1. Nb5Te4 on CdZnTe2(110): r2SCAN interface energy E_int 0.38 J/m2
2. germanium(001) covered by LaIr2: r2SCAN interface energy E_int 0.08 J/m2
3. silicon(001) covered by molybdenum disilicide: r2SCAN interface energy E_int 1.71 J/m2
4. O-terminated diamond(111) covered by VZn3: r2SCAN interface energy E_int -2.48 J/m2
5. InAlAs2(001) covered by MgCu2: r2SCAN interface energy E_int 0.40 J/m2
6. c-BN(110) covered by VRh3: r2SCAN interface energy E_int 3.67 J/m2
7. germanium(110) covered by BePd: r2SCAN interface energy E_int 0.78 J/m2
8. 3C-SiC(001) covered by calcium monosilicide: r2SCAN interface energy E_int 1.82 J/m2
9. AlGaSb2(110) covered by indium: r2SCAN interface energy E_int 0.26 J/m2
10. zinc selenide (001) covered by Ni4B3: r2SCAN interface energy E_int 1.49 J/m2
11. aluminum nitride (0001) covered by yttrium dicarbide: r2SCAN interface energy E_int 1.77 J/m2
12. silicon(110) covered by dihafnium silicide: r2SCAN interface energy E_int 1.07 J/m2
13. zinc selenide (001) covered by chromium: r2SCAN interface energy E_int 1.85 J/m2
14. aluminum nitride (000-1) covered by Nb2AlC: r2SCAN interface energy E_int 1.23 J/m2
15. VP4 on β-Ga2O3(001): r2SCAN interface energy E_int 1.08 J/m2
16. silicon(001) covered by Nb3Sb: r2SCAN interface energy E_int 0.91 J/m2
17. diamond(111) covered by gold: r2SCAN interface energy E_int 4.57 J/m2
18. 4H-SiC(0001) covered by MgCu2: r2SCAN interface energy E_int 1.57 J/m2
19. InAlP2(001) covered by TiRh3: r2SCAN interface energy E_int -0.24 J/m2
20. TaCo3 on 4H-SiC(0001): r2SCAN interface energy E_int 1.22 J/m2
21. aluminum phosphide (001) covered by Pd5B2: r2SCAN interface energy E_int 0.58 J/m2
22. 6H-SiC(0001) covered by MoAl5: r2SCAN interface energy E_int 1.71 J/m2
23. beryllium telluride (001) covered by ruthenium aluminide: r2SCAN interface energy E_int 1.04 J/m2
24. In2AsP(001) covered by Pt3Si: r2SCAN interface energy E_int 0.68 J/m2
25. InAlAs2(001) covered by niobium monoboride: r2SCAN interface energy E_int 1.76 J/m2
26. SiGe(001) covered by rhodium: r2SCAN interface energy E_int -2.77 J/m2
27. gallium nitride (0001) covered by dinickel boride: r2SCAN interface energy E_int 2.02 J/m2
28. Cr on AlGaAs2(001): r2SCAN interface energy E_int 1.67 J/m2
29. Ga2AsSb(001) covered by Nb3Pt: r2SCAN interface energy E_int 0.93 J/m2
30. silicon(001) covered by dizirconium silicide: r2SCAN interface energy E_int 0.68 J/m2
31. H-terminated diamond(110) covered by Ta3Sn: r2SCAN interface energy E_int 0.58 J/m2
32. beryllium telluride (110) covered by nickel germanide: r2SCAN interface energy E_int 1.39 J/m2